First-principles data

Sb8Te3 (R-3m) by r²SCAN+D4 => formation enthalpy -0.05 eV/atom
lead uranium oxide (Pb3UO6) (C2/c) by GGA-PBEsol => formation enthalpy -1.92 eV/atom
Be3MgPo2Te2 (Pmm2) by r²SCAN+rVV10 => formation enthalpy -0.39 eV/atom
YCo (Pm-3m) by r²SCAN => formation enthalpy -0.09 eV/atom
Ca4Ge2S3 (P-3m1) by r²SCAN+rVV10 => formation enthalpy -1.84 eV/atom
Tl2ScInO4 (P2/m) by HSE06 => formation enthalpy -1.73 eV/atom
calcium hafnium nitride (CaHf3N4) (P6_3/mmc) by r²SCAN => formation enthalpy -1.88 eV/atom
hafnium niobium germanide (HfNbGe) (P6_3/mmc) by r²SCAN => formation enthalpy -0.45 eV/atom
Co8NiCu6 (P-3m1) by r²SCAN => formation enthalpy 0.03 eV/atom
PtIrKGeAs (Imm2) by r²SCAN => formation enthalpy -0.49 eV/atom
cubic NiP2 (Pa-3) by r²SCAN => formation enthalpy -0.42 eV/atom; vs observed: NiP2 (C2/c): formation enthalpy -40 kcal/mol (298 K)
Sr3GeO5 (R3m) by r²SCAN+rVV10 => formation enthalpy -2.81 eV/atom
lithium mercury aluminum oxide (LiHg2AlO4) (P2/c) by GGA-PBEsol => formation enthalpy -1.48 eV/atom
lithium silver telluride (LiAgTe) (F-43m) by HSEsol => formation enthalpy -0.67 eV/atom
Zn3CrN4 (Pmn21) by HSE06 => formation enthalpy -0.02 eV/atom
Cr3Sb5O16 (C2/c) by r²SCAN+U => formation enthalpy -1.89 eV/atom